Computed values

gaseous IrF3(NH2)⁺, triplet, cation of: amidotrifluoroiridium by ωB97X-D3(BJ) (remark: a ground state's spin is unsure) => maximum bond angle θ(F-Ir-N) 180 deg